DFT results

DFT-PBEsol gives the (10-10) surface of WCoGe in P-62m (15.6 Å film) a γ_surf of 2.69 J m-2. DFT-HSE06 gives a (10-10)-oriented film of GaFe3 (with a thickness of about 13 Å) a mean density of states in a window of roughly ±0.2 eV centred on EF of 0.305 states/eV per atom, a spin polarization ratio near the Fermi energy of -21.56 % and a maximum site-projected spin moment of 3.046 μB. DFT-PBEsol gives a neutral vacancy on the Pt sublattice (VPt) (site 3 of 4) in Pt9MnLa2 in #123 (24-site supercell) an average outward relaxation of the first-neighbor shell around the defect of 0.005 Å and a maximum displacement of a host atom from its unrelaxed position of 0.056 Å. PBEsol+U+D3(BJ) predicts that CuLi5O4 in #12 has a theoretical band gap of 1.01 eV.